With MACE-MPA-0 (machine-learned potential), we obtain for Rh2CoFe5 [P4/mmm, no. 123] a G_H of 85.89 GPa, an isotropic Young's modulus in the Voigt–Reuss–Hill (VRH) scheme of 226.0 GPa, a highest phonon frequency at q = 0 for the cell used in the calculation of 277.3 cm^-1, a ΔE relative to the I4/mmm configuration of -5.853 meV per atom, a Poisson's ratio (Hill) of 0.316 and a polycrystalline longitudinal sound velocity of 6.001 km/s.
Calculations on Sn3SeTe2 [P-3m1, no. 164] with PET-OMAD-S (machine-learned potential) yield a G_H of 22.54 GPa, an isotropic Young's modulus in the Voigt–Reuss–Hill (VRH) scheme of 58.20 GPa, a Poisson's ratio (Hill) of 0.291, a polycrystalline longitudinal sound velocity of 3.426 km/s, a transverse elastic wave velocity in the polycrystal of 1.861 km/s and a Debye temperature Θ_D from the average sound velocity of 200.4 K.
Calculations on Fe9Ge [C2/m, no. 12] with MACE-MPA-0 (machine-learned potential) yield a G_H of 89.77 GPa, an isotropic Young's modulus in the Voigt–Reuss–Hill (VRH) scheme of 233.7 GPa, a Poisson's ratio (Hill) of 0.301, a polycrystalline longitudinal sound velocity of 6.294 km/s, a transverse elastic wave velocity in the polycrystal of 3.356 km/s and a Debye temperature Θ_D from the average sound velocity of 487.8 K.
With MACE-MPA-0 (machine-learned potential), we obtain for Ni2CrMg5O8 [P4/mmm, no. 123] a G_H of 98.17 GPa, an isotropic Young's modulus in the Voigt–Reuss–Hill (VRH) scheme of 242.7 GPa, a c11 of 252.8 GPa, a c12 of 101.5 GPa, a c13 of 103.2 GPa and a c33 of 257.1 GPa.
With MACE-MPA-0 (machine-learned potential), we obtain for GaAl5As4Sb2 [P3m1] a G_H of 28.77 GPa, an isotropic Young's modulus in the Voigt–Reuss–Hill (VRH) scheme of 75.50 GPa, a c11 of 104.2 GPa, a c12 of 49.22 GPa, a c13 of 41.88 GPa and a c33 of 129.7 GPa.
Calculations on Cu8Zr [I4/mmm, no. 139] with SevenNet-l3i5 (machine-learned potential) yield a G_H of 28.27 GPa, an isotropic Young's modulus in the Voigt–Reuss–Hill (VRH) scheme of 78.34 GPa, a c11 of 144.4 GPa, a c12 of 84.03 GPa, a c13 of 107.9 GPa and a c33 of 144.9 GPa.
Calculations on Sn3Ir4FeLa2 [P-4m2, no. 115] with PET-OMat-S (machine-learned potential) yield a G_H of 29.20 GPa, an isotropic Young's modulus in the Voigt–Reuss–Hill (VRH) scheme of 81.22 GPa, a c11 of 151.9 GPa, a c12 of 99.71 GPa, a c13 of 111.7 GPa and a c33 of 176.1 GPa.
Calculations on ordered Hg0.5Mg0.5S0.75Te0.25 [Cm, no. 8] with SevenNet-l3i5 (machine-learned potential) yield a G_H of 14.85 GPa, an isotropic Young's modulus in the Voigt–Reuss–Hill (VRH) scheme of 39.99 GPa, a Poisson's ratio (Hill) of 0.347, a polycrystalline longitudinal sound velocity of 3.529 km/s, a transverse elastic wave velocity in the polycrystal of 1.709 km/s and a Debye temperature Θ_D from the average sound velocity of 189.4 K.
With MACE-MPA-0+D3(BJ) (machine-learned potential), we obtain for Al2InAs3 [Cm, no. 8] (chemically ordered, Cm) a G_H of 28.63 GPa, an isotropic Young's modulus in the Voigt–Reuss–Hill (VRH) scheme of 76.28 GPa, a highest phonon frequency at q = 0 for the cell used in the calculation of 355.8 cm^-1, a ΔE relative to the Cc configuration of 7.552 meV per atom, a Poisson's ratio (Hill) of 0.332 and a theoretical Vickers hardness (H_v, empirical model) of 4.323 GPa.
Calculations on Pb2HgS2Cl2 [C2/m] with r2SCAN+rVV10 yield a G_H of 11.02 GPa, an isotropic Young's modulus in the Voigt–Reuss–Hill (VRH) scheme of 28.86 GPa, a Poisson's ratio (Hill) of 0.309, a polycrystalline longitudinal sound velocity of 2.516 km/s and a transverse elastic wave velocity in the polycrystal of 1.322 km/s.
Calculations on Fe2NbMn3 [P4/mmm, no. 123] with SevenNet-0 (machine-learned potential) (remark: doubtful: it relaxed to a cell whose proportions differ from the given one's by over 8%) yield a G_H of 66.03 GPa, an isotropic Young's modulus in the Voigt–Reuss–Hill (VRH) scheme of 179.2 GPa, a c11 of 269.7 GPa, a c12 of 181.2 GPa, a c13 of 182.7 GPa and a c33 of 247.1 GPa.
Calculations on strontium nickelate [P63mc, no. 186] with PET-OMat-S (machine-learned potential) yield a G_H of 23.96 GPa, an isotropic Young's modulus in the Voigt–Reuss–Hill (VRH) scheme of 65.00 GPa, a c11 of 151.8 GPa, a c12 of 48.66 GPa, a c13 of 20.37 GPa and a c33 of 197.8 GPa.
With SevenNet-0 (machine-learned potential), we obtain for Ti5GeSi2 [I4/mcm] a G_H of 54.84 GPa, an isotropic Young's modulus in the Voigt–Reuss–Hill (VRH) scheme of 145.3 GPa, a c11 of 230.2 GPa, a c12 of 92.84 GPa, a c13 of 109.2 GPa and a c33 of 168.3 GPa.
Calculations on YMg2AsO6 [R3, no. 146] with SevenNet-l3i5 (machine-learned potential) yield a G_H of 74.55 GPa, an isotropic Young's modulus in the Voigt–Reuss–Hill (VRH) scheme of 192.0 GPa, a c11 of 264.6 GPa, a c12 of 117.2 GPa, a c13 of 89.39 GPa and a c33 of 241.0 GPa.
With MACE-MPA-0 (machine-learned potential), we obtain for La2LuYO6 [P-3m1, no. 164] a G_H of 31.81 GPa, an isotropic Young's modulus in the Voigt–Reuss–Hill (VRH) scheme of 87.13 GPa, a c11 of 178.1 GPa, a c12 of 142.8 GPa, a c13 of 63.03 GPa and a c33 of 143.7 GPa.
Calculations on Hf4C3S [Cmmm, no. 65] with MACE-MPA-0 (machine-learned potential) yield a G_H of 139.7 GPa, an isotropic Young's modulus in the Voigt–Reuss–Hill (VRH) scheme of 346.7 GPa, a Poisson's ratio (Hill) of 0.241, a polycrystalline longitudinal sound velocity of 5.862 km/s, a transverse elastic wave velocity in the polycrystal of 3.423 km/s and a Debye temperature Θ_D from the average sound velocity of 473.3 K.